Task: estimate the DFT (LDA) result for D019 YAl3 in P63/mmc (-3.6% biaxial strain in the (0001) plane, other dimensions held) (remark: without LO-TO splitting).
Answer: highest-frequency Γ mode without LO–TO splitting 353 cm⁻¹

Task: estimate the DFT-r2SCAN result for Ga₂In₂P₂SbAs in Cm.
Answer: E_f -0.3 eV per atom

Task: estimate the DFT-PBEsol result for PbZrO3 in Pnma.
Answer: E_f -2.6 eV per atom

Q: What does PET-OMAD-S (machine-learned potential) give for zinc-blende AlP in F-43m?
A: The B0 is 83 GPa.
In experiments on it, the bulk modulus is 95 GPa.

Q: What does DFT-HSE06 give for Ca₃SiSe in P3m1?
A: The computed Eg^dir is 1.481 eV.

Q: What does vdW-DF-cx give for SnC₂O₆ in C2?
A: The direction-averaged hole mass mh (harmonic mean) is 2.086 m0.

Task: estimate the DFT-r2SCAN result for Al₃NP₂ in P3m1 (biaxially strained by +1.5% in the (0001) plane).
Answer: computed energy band gap 0.7 eV

Q: What does PBE+D3(BJ) give for Mo₄SSe₇ in P3m1 (biaxially strained by +1.6% in the (0001) plane)?
A: The direction-averaged hole mass mh (harmonic mean) is 0.916 m0, the total energy per atom referenced to zero strain is 6.583 meV per atom and the average of the two in-plane principal stresses (tension taken as positive) is 3.449 GPa.

Task: estimate the SevenNet-l3i5 (machine-learned potential) result for mercury zinc telluride (HgZnTe₂) in P3m1.
Answer: E_f -0.3 eV per atom

Q: What does DFT-PBE give for O1-NiO2 in P-3m1 (-0.5% biaxial strain in the (0001) plane)?
A: The computed energy band gap is 0.8 eV.

Task: estimate the DFT-PBE result for Li2TaVO6 in R3 (on the lattice of Li2TaNbO6).
Answer: computed energy band gap 2.5 eV

Task: estimate the DFT-r2SCAN result for barium calcium zirconium oxide (BaCaZr₂O₆) in Cmmm.
Answer: E_f -3.5 eV per atom